DFT results

Crystal	Symmetry	Case	Theory	Result
MoReS2Se2	-	sheet, +0.8% biaxial strain in its plane	PET-OMat-S (machine-learned potential)	strain energy 1.263 meV atom⁻¹; mean in-plane stress (σ_xx + σ_yy)/2 (negative in compression) 0.820 N/m
Sr2ZrSnO6	P4/mmm	-	DFT-LDA	V/N 13 Å^3/atom
Ti5Te4	I4/m	at 2 gigapascals	DFT (PBE)	relative change in volume ΔV/V_0 -2.679 %
InGa2N3	P3m1	+2% biaxial strain in the (0001) plane	GLLB-SC	calculated lowest direct band-gap energy E_dir 1.102 eV
Al5InGa2N2As6	Pm	-	DFT (PBEsol)	crystal density 4.599 g/cm³; avg. NN distance r_NN 2.208 Å; a-axis length 5.326 Å; unit cell dimension b 3.787 Å; c-axis lattice parameter 15.52 Å; ∠(a, c) of the conventional cell 90.65 °
ordered In0.5Ga0.5Se0.25Te0.75	Fmm2	at 6 gigapascals	LAK	V/N 27 Å^3/atom
ordered Hf0.5Zr0.5N	P3m1	-	PET-OMat-S (machine-learned potential)	enthalpy of formation -1.8 eV atom⁻¹
ordered In0.5Ga0.5N	P-4m2	uniaxial strain ∥ [001]: +3%	DFT (PBEsol)	strain averaged over the two transverse directions -1.096 %